Simulation summary

Crystal  Space group  Case  Theory  V/N [Å3/atom]
YCo2P2  I4/mmm  -0.8% biaxial strain in the (100) plane  SevenNet-l3i5 (machine-learned potential)  13.8
monoclinic CaIn4Bi2  C2/m  -  N12  27.4
rhombohedral Zn5S3SeTe  R3m  -  r2SCANh  21.9
rhombohedral Sr2PtAl  R3m  [11-20] axis strained uniaxially by -1%  HISS  34.3